Computed values

When Rb3AuSn4 (Pmmn) is calculated with HSE06, the computed direct band gap is 1.23 eV and the computed Eg (with SOC) is 0.95 eV.

We ran r2SCAN on the (113) surface plane of Hf2NiAl8 (P4/mmm) (NSP calculation) and found that its surface energy σ is 1.22 J/m2.

When ZrMoN2 (Pnma) (double counting: following, bands: r2scan, kelvin: 600) is calculated with r2SCAN+DMFT at 600 K, paramagnetic, the band gap of the paramagnetic state from DMFT is 0.0 eV, the m*/m_DFT from DMFT is 1.06, the DMFT electronic specific heat coefficient per formula unit is 2.6 mJ/(mol K²), the largest persistent on-site moment along one axis in the paramagnetic DMFT solution is 0.08 Bohr magnetons and the largest unscreened (instantaneous) local moment along one axis within DMFT is 1.674 Bohr magnetons.

We ran r2SCAN on Ta3Ga2N (P4_132) and found that its bulk modulus B is 228 GPa.

When MgZn2Te3 (Cc) is calculated with HISS, the HISS-predicted energy gap is 2.89 eV and the computed HISS minimum direct gap minus fundamental gap is 0.00 eV.

We ran r2SCAN on Sc5Ni2Sb (I4/mcm) and found that its ρ is 4.86 g cm⁻³, its energy relative to the most stable decomposition products is 15 meV atom⁻¹, its atomization energy per atom is 4.57 eV per atom and its total DOS at the Fermi energy is 0.82 per eV per atom.

We ran HSE06 on SmCrTeO6 (P-31c) and found that its HSE06 Young's modulus is 198 GPa, its modulus of rigidity from HSE06 is 77 GPa and its K is 159.7 GPa.

We ran r2SCAN on V3Ru4Si (R-3m) and found that its volume per atom is 13.1 Å^3/atom.

We ran r2SCAN+rVV10 on ScAsS (P4/nmm) and found that its formation energy from the elements is -1.56 eV per atom.

We ran r2SCAN on the (102) surface plane of Fe13Co3 (P4/mmm) and found that its surface energy σ is 2.70 J/m2.

When Ba3WN3 (P6_3/m) (NSP calculation) is calculated with r2SCAN, the ρ is 6.16 g cm⁻³, the atomization energy per atom is 5.01 eV per atom and the total DOS at the Fermi energy is 0.145 per eV per atom.

When CrSb2 (Pnnm) is measured, the density is 7.24 g/cm³ (loellingite). We ran r2SCAN on chromium diantimonide (Pnnm) and found that its ρ is 6.98 g cm⁻³, its energy relative to the most stable decomposition products is 16 meV atom⁻¹, its atomization energy per atom is 2.94 eV per atom and its total DOS at the Fermi energy is 0.24 per eV per atom.

When gamma′-Ni3Ga is calculated with r2SCAN, the ρ is 9.21 g cm⁻³, the energy relative to the most stable decomposition products is -23 meV atom⁻¹, the atomization energy per atom is 4.48 eV per atom and the total DOS at the Fermi energy is 0.52 per eV per atom.

We ran r2SCAN+U+rVV10 on Magnéli phase tetravanadium heptoxide and found that its modulus of elasticity in shear is 92 GPa and its tensile modulus is 243 GPa.

When MnFeGa (P6_3/mmc) is calculated with r2SCAN, the ρ is 7.49 g cm⁻³, the energy relative to the most stable decomposition products is 71 meV atom⁻¹, the atomization energy per atom is 3.67 eV per atom and the total DOS at the Fermi energy is 0.22 per eV per atom.

We ran r2SCAN on Ca4CdO5 (C2/m) and found that its modulus of elasticity in shear is 74 GPa and its tensile modulus is 184 GPa.

When RbSrBO3 (P6_3/mmc) is calculated with HSE06, the computed band gap is 4.84 eV.

We ran r2SCAN on Ti2B3 (Cmcm) and found that its ρ is 4.56 g cm⁻³, its energy relative to the most stable decomposition products is 1 meV atom⁻¹, its atomization energy per atom is 6.62 eV per atom and its total DOS at the Fermi energy is 0.27 per eV per atom.

We ran r2SCAN on SmNpO4 (R-3m) and found that its volume per atom is 13.2 Å^3/atom.

We ran derived from DFT (r2SCAN) on InSiS3 (P-31m) and found that its r2SCAN mean-field band gap underlying one-shot GW is 2.08 eV.

When In3AlF6 (Immm) is calculated with AFQMC on cohesion (against r2SCAN), the change in cohesive energy on going from DFT to auxiliary-field QMC is 0.04 eV per atom.

When SrMgH4 (Cmc2_1) is calculated with r2SCAN, the volume per atom is 12.4 Å^3/atom.

We ran r2SCAN+U on Ba2MgFe2B2P4O18 (P1) and found that its modulus of elasticity in shear is 47 GPa and its tensile modulus is 122 GPa.

When ZrTi2Bi (Cmcm) is calculated with r2SCAN, the volume per atom is 20.9 Å^3/atom.